* Au3 Bi2 In1 (Cmcm, #63): r2SCAN crystallographic density D_x 12.62 g/cc, energy relative to competing phases -1 meV atom⁻¹, cohesive energy 2.98 eV/atom, D(E_F) 0.33 per eV per atom